Computed values

When Li₃PbSb₃Te₇ [No. 146] (temperature: 600, bands: hse06, carriers: electrons, doping: 19) is calculated with AMSET without the carriers' screening of phonons (r²SCAN's bands fitted to HSE06's, with spin-orbit coupling), the Fröhlich scattering rate for electrons in the pristine material at 600 K is 103.7 per ps and the thermoelectric power from AMSET for 10¹⁹ electrons/cm³ at 600 K is -354 μV K⁻¹. We ran AMSET without the carriers' screening of phonons (r²SCAN's bands fitted to HSE06's, with spin-orbit coupling) on CuAsTe [C2/c] (temperature: 600, bands: hse06, carriers: electrons, doping: 19) and found that its Fröhlich scattering rate for electrons in the pristine material at 600 K is 10.5 per ps and its thermoelectric power from AMSET for 10¹⁹ electrons/cm³ at 600 K is -271 μV K⁻¹. When zinc antimonide (ZnSb₂) [No. 14] (temperature: 600, bands: hse06, carriers: electrons, doping: 19) is calculated with AMSET without the carriers' screening of phonons (r²SCAN's bands fitted to HSE06's, with spin-orbit coupling), the Fröhlich scattering rate for electrons in the pristine material at 600 K is 15.2 per ps and the thermoelectric power from AMSET for 10¹⁹ electrons/cm³ at 600 K is -355 μV K⁻¹. We ran AMSET without the carriers' screening of phonons (r²SCAN's bands fitted to HSE06's, with spin-orbit coupling) on sodium indium bismuth antimonide (NaInBiSb₃) [No. 62] (temperature: 600, bands: hse06, carriers: electrons, doping: 19) and found that its Fröhlich scattering rate for electrons in the pristine material at 600 K is 55.5 per ps and its thermoelectric power from AMSET for 10¹⁹ electrons/cm³ at 600 K is -304 μV K⁻¹.